Computed values

crystal & system & theory & remark & result \\
\hline
a-In-Zn-O (In:Zn = 5:1) containing an H_i defect & E$_{F}$ at the CBM, referenced to ½H$_{2}$ & DFT-r2SCAN & a learned potential made the glass; not checked against measurements & sample-to-sample standard deviation of the lowest-energy-site formation energy, charge state +1 0.07 eV; sample-to-sample standard deviation of the defect formation energy at the lowest-energy site (q = -1, only hydride configurations counted at q = -1) 0.13 eV \\
an O vacancy in amorphous In-Ga-Zn oxide (In:Ga:Zn = 5:1:3) & Fermi level at the conduction band minimum, against ½O2 & HISS & a learned potential made the glass; not checked against measurements & sample-to-sample standard deviation of the lowest-energy-site formation energy, charge state +2 0.19 eV; sample-to-sample standard deviation of the lowest-energy-site formation energy, charge state 0 0.22 eV \\
missing oxygen atom in amorphous In-Ga-Zn oxide with In, Ga and Zn in the atomic ratio 2:3:1 & E$_{F}$ at the CBM, referenced to ½O$_{2}$ & HSE06 (relaxed in HSE06) & a learned potential made the glass; not checked against measurements & sample-to-sample standard deviation of the lowest-energy-site formation energy, charge state +2 0.20 eV; sample-to-sample standard deviation of the lowest-energy-site formation energy, charge state 0 0.14 eV \\
amorphous indium gallium zinc oxide (In:Ga:Zn = 1:4:1 in atomic ratio) with interstitial hydrogen & E$_{F}$ at the CBM, referenced to ½H$_{2}$ & DD-PBE0 & a learned potential made the glass; not checked against measurements & sample-to-sample standard deviation of the lowest-energy-site formation energy, charge state +1 0.19 eV; sample-to-sample standard deviation of the defect formation energy at the lowest-energy site (q = -1, only hydride configurations counted at q = -1) 0.27 eV \\
missing oxygen atom in amorphous In-Ga-Zn oxide with In, Ga and Zn in the atomic ratio 1:1:4 & E$_{F}$ at the CBM, referenced to ½O$_{2}$ & HISS & a learned potential made the glass; not checked against measurements & sample-to-sample standard deviation of the lowest-energy-site formation energy, charge state +2 0.22 eV; sample-to-sample standard deviation of the lowest-energy-site formation energy, charge state 0 0.21 eV \\
oxygen vacancy (V_O) in amorphous InGaZnO$_{4}$ quenched at 270 K/ps & E$_{F}$ at the CBM, referenced to ½O$_{2}$ & HSE06 (relaxed in HSE06) & a learned potential made the glass; not checked against measurements & sample-to-sample standard deviation of the lowest-energy-site formation energy, charge state +2 0.25 eV; sample-to-sample standard deviation of the lowest-energy-site formation energy, charge state 0 0.21 eV \\
an O vacancy in amorphous In-Ga-Zn oxide (In:Ga:Zn = 4:2:3) & Fermi level at the conduction band minimum, against ½O2 & HSE06 (relaxed in HSE06) & a learned potential made the glass; not checked against measurements & sample-to-sample standard deviation of the lowest-energy-site formation energy, charge state +2 0.12 eV; sample-to-sample standard deviation of the lowest-energy-site formation energy, charge state 0 0.24 eV \\
interstitial H in amorphous In-Ga-Zn oxide (In:Ga:Zn = 3:1:1) & Fermi level at the conduction band minimum, against ½H2 & HISS & a learned potential made the glass; not checked against measurements & sample-to-sample standard deviation of the lowest-energy-site formation energy, charge state +1 0.14 eV; sample-to-sample standard deviation of the defect formation energy at the lowest-energy site (q = -1, only hydride configurations counted at q = -1) 0.18 eV \\
amorphous indium gallium zinc oxide (In:Ga:Zn = 2:1:1 in atomic ratio) with interstitial hydrogen & E$_{F}$ at the CBM, referenced to ½H$_{2}$ & HSE06 (relaxed in HSE06) & a learned potential made the glass; not checked against measurements & sample-to-sample standard deviation of the lowest-energy-site formation energy, charge state +1 0.15 eV; sample-to-sample standard deviation of the defect formation energy at the lowest-energy site (q = -1, only hydride configurations counted at q = -1) 0.15 eV \\
oxygen vacancy in amorphous indium–gallium oxide (In:Ga atomic ratio 2:1) & E$_{F}$ at the CBM, referenced to ½O$_{2}$ & DFT-r2SCAN & a learned potential made the glass; not checked against measurements & sample-to-sample standard deviation of the lowest-energy-site formation energy, charge state +2 0.23 eV; sample-to-sample standard deviation of the lowest-energy-site formation energy, charge state 0 0.30 eV \\
oxygen vacancy in amorphous indium–zinc oxide (In:Zn atomic ratio 1:5) & E$_{F}$ at the CBM, referenced to ½O$_{2}$ & DFT-HSE06 & a learned potential made the glass; not checked against measurements & sample-to-sample standard deviation of the lowest-energy-site formation energy, charge state +2 0.24 eV; sample-to-sample standard deviation of the lowest-energy-site formation energy, charge state 0 0.23 eV \\
oxygen vacancy in amorphous gallium–zinc oxide (Ga:Zn atomic ratio 5:1) & E$_{F}$ at the CBM, referenced to ½O$_{2}$ & DFT-HSE06 & a learned potential made the glass; not checked against measurements & sample-to-sample standard deviation of the lowest-energy-site formation energy, charge state +2 0.25 eV; sample-to-sample standard deviation of the lowest-energy-site formation energy, charge state 0 0.18 eV \\